{"formula": "YSc2InN4", "sg": "I-4m2", "xc": "PET-MAD-S 1.6 (machine-learned potential)", "V/N [Å³ per atom]": 12.6}
{"formula": "InSbSTe₂", "sg": "R3m", "case": "Se atom occupying a Te lattice site (next to 3 Sb), on 1 of 14 sublattice sites", "xc": "r²SCAN+D3(BJ)", "unit-cell parameter a [Å]": 4.133, "c lattice constant [Å]": 29.19, "doped-site bond distance d_avg, averaged over the 3 nearest neighbours [Å]": 2.789, "relative change in volume per atom [%]": -0.279}
{"formula": "VWN₂", "sg": "Imm2", "case": "Mn atom occupying a vanadium lattice site, on 1 of 8 sublattice sites", "xc": "SevenNet-0 (machine-learned potential)", "energy of substitution [eV]": 1.36}
{"formula": "wurtzite GaP", "sg": "P63mc", "case": "(11-20) surface, 7.8 Å film", "xc": "PBEsol+D3(BJ)", "electron affinity [eV]": 3.79, "expt.": "GaP (F-43m): electron affinity 4 eV (300 K)"}
{"formula": "Mg₄S₂SeTe", "sg": "P3m1", "case": "neutral F interstitial, 32-atom simulation cell", "xc": "r²SCAN+D3(BJ)", "remark": "doubtful: the moment doesn't fit the electron count, so bands are partly filled on this k-mesh", "net spin magnetisation per cell [μ_B]": 0.556, "maximum site-projected spin moment [μ_B]": 0.142}
{"formula": "In₂GaAl₃N₆", "sg": "Cm", "case": "neutral N vacancy (next to 2 Al, 1 Ga and 1 In), 36-atom simulation cell", "xc": "revPBE+D3", "theoretical largest spacing between adjacent energy levels near the Fermi level [eV]": 2.102, "theoretical energy of the lowest unoccupied state relative to the highest occupied state [eV]": 0.000}
{"formula": "Hf₃ZrO₈", "sg": "I4̄2m", "case": "neutral Hf interstitial, 24-atom cell, chemical potentials of the pure elements", "xc": "SevenNet-0+D3(BJ) (machine-learned potential)", "energy of formation [eV]": 4.21}
{"formula": "CuCr₄AlTe₈", "sg": "I4̄m2", "xc": "AM05+U", "remark": "doubtful: the moment doesn't fit the electron count, so bands are partly filled on this k-mesh", "maximum site-projected spin moment [μ_B]": 3.403}
{"formula": "Bi₃SbTe₆", "case": "ultrathin sheet", "xc": "DFT-PBE", "VBM depth below vacuum [eV]": 5.28}
{"formula": "Hg2ZnTe3", "sg": "Imm2", "case": "(010) surface, 6.9 Å film", "xc": "PBE+D3", "VBM depth below vacuum [eV]": 4.97}
{"formula": "ScPdSb", "case": "(110)-oriented film, film thickness ~9 Å, plane indexed on the ordered lattice, Ta replacing the outermost Sb atoms", "xc": "DFT-PBEsol", "work function Φ [eV]": 3.88}
{"formula": "SrIn₂", "sg": "P6₃/mmc", "case": "(101̄1)-oriented surface, 7.6 Å thick layer", "xc": "DFT-PBEsol", "surface energy per unit area [J/m2]": 0.87}
{"formula": "In₄P₃N", "sg": "P4̄3m", "xc": "MACE-MPA-0 (machine-learned potential)", "V/N [Å³ per atom]": 23.4}
{"formula": "rock-salt calcium selenide", "sg": "Fm3̄m", "case": "(001)-oriented surface, 14.7 Å thick layer", "xc": "DFT (LDA)", "remark": "doubtful: it includes the strain energy of another functional's geometry", "surface energy per unit area [J/m2]": 0.55}
{"formula": "TiNi3-type ThPd₃", "sg": "P6₃/mmc", "xc": "DFT-r2SCAN", "density of electronic states g(E) within roughly 0.4 eV on either side of the Fermi level [states/eV per atom]": 0.213}
{"formula": "C2Si3", "sg": "Cm", "xc": "PBEsol+D3(BJ)", "density of electronic states g(E) within roughly 0.4 eV on either side of the Fermi level [states/eV per atom]": 0.123}